DFT results

## a-InGaZnO4 at a low density of 4.75 g/cm³, O atom (neighbours Ga at 2.03 Å (which has 5 O), In at 2.09 Å (5 O), In at 2.16 Å (4 O), Zn at 2.21 Å (4 O)), pristine structure from quench run 1, 1 eV line broadening, absolute energy scale set by the measured peak of ZnO
LAK with a full core hole on r2SCAN geometries results
remark: not checked against measurements; a learned potential made the glass
peak cross-section of the O K-edge absorption (1st of 3 peaks): 0.97 Mb
peak cross-section of the O K-edge absorption (2nd of 3 peaks): 0.94 Mb
peak cross-section of the O K-edge absorption (3rd of 3 peaks): 0.65 Mb

## α-quartz SiO2(0001) with 9.7 geminal silanols per nm², ordered monolayer of the silanetriol C6H7F9O3Si (O-H* + R-Si(OH)3 → O-Si(OH)2R* + H2O, R = 1H,1H,2H,2H-perfluorohexyl), 2.44 molecules per nm², 1 per cell
r2SCAN+rVV10 on rev-vdW-DF2 geometries results
remark: this kind of calculation missed its lab check; such changes were mostly too negative; the silanes aren't cross-linked
change in work function on coating (the step in the vacuum level, with no band bending): 1.03 eV